Computed values

Calculations on RuGe2 [I4/mcm, no. 140] with r²SCAN yield a density of states within about 0.4 eV of the Fermi level of 0.491 states/eV per atom, a shear modulus (Hill average) of 79.25 GPa, a Young's modulus (Hill average) of 205.4 GPa, an elastic constant C11 of 291.4 GPa, an elastic constant C12 of 108.6 GPa and an elastic constant C13 of 103.5 GPa.

Calculations on Nb3Cr5 [Im-3m] with PET-OMat-S (machine-learned potential) yield a formation energy of 0.11 eV/atom.